Within r²SCAN, Mn3NiIr12 (P4/mmm, No. 123) is found to have a ΔHf of -0.15 eV per atom.

Within r2SCAN+rVV10, C6H24Cl6N3Sb (P-1, No. 2) is found to have a per-atom electron population of the occupied Sb(5p) states of 1.7, an occupied Sb 5p band centre relative to the VBM of -3.38 eV, a per-atom electron population of the occupied C(2p) states of 3.1, an occupied C 2p band centre relative to the VBM of -4.72 eV, a per-atom electron population of the occupied Cl(3p) states of 5.6 and an occupied Cl 3p band centre relative to the VBM of -1.62 eV.